DFT results

DFT (PBEsol) gives Li2CuF4 (P21/c) a frontier d bandwidth Wd of 0.38 eV, a largest transfer integral within the frontier d-band manifold of 0.032 eV, a dimension of the network formed by the dominant hoppings tij of 3 and a variation in orbital energy among the frontier d orbitals of 0.00 eV.

DFT (PBEsol) predicts that Ag1 F4 Li2 (P21/c) has a frontier d bandwidth Wd of 1.72 eV, a largest transfer integral within the frontier d-band manifold of 0.220 eV, a dimension of the network formed by the dominant hoppings tij of 2 and a variation in orbital energy among the frontier d orbitals of 0.00 eV.

r2SCAN meta-GGA predicts that monoclinic potassium tetrafluoroargentate(II) (bands: r2scan) has a frontier d bandwidth Wd of 0.52 eV, a largest transfer integral within the frontier d-band manifold of 0.084 eV, a dimension of the network formed by the dominant hoppings tij of 1 and a variation in orbital energy among the frontier d orbitals of 0.00 eV.

DFT (PBEsol) predicts that potassium tetrafluorocuprate(II) (Cmce) has a frontier d bandwidth Wd of 0.49 eV, a largest transfer integral within the frontier d-band manifold of 0.071 eV, a dimension of the network formed by the dominant hoppings tij of 1 and a variation in orbital energy among the frontier d orbitals of 0.00 eV.

DFT (PBEsol) predicts that Cu2 O3 Zn1 (F222) has a frontier d bandwidth Wd of 1.60 eV, a largest transfer integral within the frontier d-band manifold of 0.160 eV, a dimension of the network formed by the dominant hoppings tij of 2 and a variation in orbital energy among the frontier d orbitals of 0.00 eV.

DFT (PBEsol) predicts that Cl1 Cu1 H1 O1 (P21/c) has a frontier d bandwidth Wd of 1.36 eV, a largest transfer integral within the frontier d-band manifold of 0.191 eV, a dimension of the network formed by the dominant hoppings tij of 2 and a variation in orbital energy among the frontier d orbitals of 0.49 eV.

DFT (PBEsol) predicts that copper(II) nitrate (C2/c) has a frontier d bandwidth Wd of 1.31 eV, a largest transfer integral within the frontier d-band manifold of 0.154 eV, a dimension of the network formed by the dominant hoppings tij of 2 and a variation in orbital energy among the frontier d orbitals of 0.00 eV.

DFT (PBEsol) gives H1 Mo1 O3 (Cmc21) a frontier d bandwidth Wd of 2.28 eV, a largest transfer integral within the frontier d-band manifold of 0.391 eV, a dimension of the network formed by the dominant hoppings tij of 1 and a variation in orbital energy among the frontier d orbitals of 0.00 eV.

r2SCAN meta-GGA gives Na2 O9 V4 (P4/n) (bands: r2scan) a frontier d bandwidth Wd of 1.14 eV, a largest transfer integral within the frontier d-band manifold of 0.209 eV, a dimension of the network formed by the dominant hoppings tij of 2 and a variation in orbital energy among the frontier d orbitals of 0.00 eV.